DFT results

ZnO, Cu–F complex (Cu_Zn–F_O), charge +1, Cs symmetry, local vibrational mode: the highest of 2, in a phonon gap | RPBE at r2SCAN's lattice (remark: its lab check passed, but had no case like this) | harmonic wavenumber: 299 1/cm
NbP (I41md), free-standing 0.42 nm diameter [110] nanowire, 4 atoms per repeat, as Nb2P2, 300 K, current along the wire | RPBE on rescaled r2SCAN geometries (remark: not checked against measurements; the relaxation wasn't fully converged) | ballistic conductance G_b: 1.68 G₀ | G_ballistic/A: 0.946 ×10¹⁵ S/m² | ballistic conductance per unit area normalised by its bulk value: 13.8 | (σ/τ)/(σ/τ)_bulk at equal constant τ: 23.5 | percentage of ballistic conductance carried by majority-spin electrons: 60 %
a-Al₂O₃-coated a-InGaZnO₄, In atom (bonded to 6 O at 2.08 to 2.42 Å; 3.3 Å from the defect's centre; 4.4 Å into the amorphous InGaZnO4 from the interface) at a Ga vacancy with added 2 H (charge -1; 2.0 Å into the amorphous InGaZnO4 from the interface) in a stack | HSE06 ΔSCF (remark: atoms' shifts narrowly missed their lab check; one small model of the interface; includes a wider rearrangement of the stack; a lower structure may be missing) | In 3d chemical shift relative to the same atom in the absence of the defect: -0.39 eV
Ge dangling bond with three Ge back-bonds in the near-interface region of Ge(001) covered by GeO₂, 0.9 Å into the Ge from interface 1, total charge 0, reaction: Ge-H + HF → Ge-F + H2 | r2SCAN+rVV10 + transition-state theory with a kT/h prefactor (remark: one path at one site in one model; not checked against measurements) | log10 of the zero-point-energy-corrected forward reaction frequency in Hz (s⁻¹) at 125 °C: -7.1 | log10 of the zero-point-energy-corrected forward reaction frequency in Hz (s⁻¹) at 400 °C: 1.3 | log10(k_rev/s⁻¹) with zero-point energy correction at 125 °C: -4.9 | log10(k_rev/s⁻¹) with zero-point energy correction at 400 °C: 2.6
the reaction CH3* → CH2* + H* on Al-terminated Al3Ta(110) | RPBE//rev-vdW-DF2 (remark: not checked against measurements) | reaction energy at infinite separation of the adsorbed species: 0.72 eV
methylated amorphous SiO₂ as a model for SiOCH, with 2.8 Si–CH₃ nm⁻² and 1.4 OH nm⁻², reaction O-H* + Hf(OiPr)4 → O-Hf(OiPr)3* + iPrOH (Hf(OiPr)4 = tetraisopropoxohafnium), supercell area of 1.45 nm² | rev-vdW-DF2//r2SCAN+rVV10 (remark: not checked against measurements; one patch of a glass that a learned potential made; the slab may have a lower form) | reaction energy with the products still adsorbed, referenced to the separated reactants: -1.56 eV | ΔE, separated reactants → separated products: -0.71 eV | energy cost of desorbing the volatile by-product: 0.85 eV
gaseous BCl2(NMe2), name: dichloro(dimethylamino)borane | PBE0-D3(BJ)//ωB97X-D3(BJ) (remark: not checked against measurements) | adiabatic ionisation energy: 8.97 eV
Al(Me-amd)Cl2 adsorbed on Al-terminated RuAl(100), Me-amd: N,N'-dimethylacetamidinate | optB88-vdW//rev-vdW-DF2 (remark: the same calculation in rev-vdW-DF2 missed its lab check on binding energies) | harmonic ΔG_ads at 200 °C, 10 Pa: -0.83 eV | harmonic ΔG_ads at 300 °C, 10 Pa: -0.49 eV | harmonic ΔG_ads at 400 °C, 10 Pa: -0.17 eV
H substituting for O at the 180° domain wall on (213̄0) in wurtzite ZnO, IDB* domain wall, kink-to-kink distance 2½ cells, step carried by the kinks already present, charge state q = +1, planar defect density of 1 per 89 Å² of wall | HSE06 on r2SCAN+rVV10 geometries (remark: not checked against measurements) | total barrier to moving the same area of domain wall with no defect present: 0.486 eV
(101̄0) 180° domain wall in wurtzite Zn₀.₇₅₀Mg₀.₂₅₀O, IDB* zigzag inversion boundary, a single random decoration of 216 lattice sites | r2SCAN on r2SCAN+rVV10 geometries (remark: not checked against measurements) | areal energy density of the domain wall: 158 mJ/m² | average activation energy per unit wall area for moving a flat domain wall by one step: 216 mJ/m²
the second intermediate in the aqueous cleavage of the Si-O bond of Si(OH)3-OH by H2O2 (keeping its O-O bond), 3 further explicit waters, etchant at 1 mol/L, associative path; at this point: adduct | ωB97M-V/SMD//B3LYP-D4 | Si-O WBO (bond to leaving group): 0.71 | q_IAO(central Si): 1.88 e | leaving-oxygen IAO charge: -0.92 e
two-atom system of uncharged H and La in free space, most stable electronic state found | scalar-relativistic r2SCAN | highest occupied molecular orbital energy at a separation of 0.25 Å: -3.35 eV | highest occupied molecular orbital energy at a separation of 0.3 Å: -3.35 eV | highest occupied molecular orbital energy at a separation of 0.35 Å: -3.34 eV | highest occupied molecular orbital energy at a separation of 0.4 Å: -3.32 eV | highest occupied molecular orbital energy at a separation of 0.45 Å: -3.29 eV | highest occupied molecular orbital energy at a separation of 0.5 Å: -3.20 eV
double-layer α-In₂Se₃ with an AcBbA lower layer (4-fold side up) and a BcCaB upper layer (4-fold side down), notation starts at the bottom, capitals mark anions, subject to a perpendicular field D/ε0, positive when directed upward, structure kept fixed | HSE06 on r2SCAN+rVV10 geometries (remark: not checked against measurements) | α_⊥/(ε_0A) (electronic polarizability normalized by area A, slope of potential step vs. field): 16.70 Å
B-Ta₂O₅, Re atom occupying a Ta lattice site | r2SCAN with HSE06 band edges (remark: such peaks were too low in GaN) | vertical emission energy for radiative hole capture by the +1 state: 1.55 eV
fluorinated α-Al2O3(0001), with 10.2 F per nm², reaction Al(py)2* + 3 F* → Al vacancy + AlF3(py)2(g) (py = pyridine) at a top Al atom (originally bonded to 3 F and 3 O), in a rebuilt form of the surface, 1.37 nm² cell | RPBE//r2SCAN+rVV10 (remark: not checked against measurements; a state may be metastable; the starting site has a lower form; the surface has many rebuilt forms, and lower ones may exist) | etch product desorption energy: 1.85 eV
the gas-phase dissociation InCl2(NMe2) → InCl(NMe2) + Cl | B2GP-PLYP-D3(BJ)//ωB97X-D3(BJ) (remark: not checked against measurements) | dissociation energy at 0 K: 3.63 eV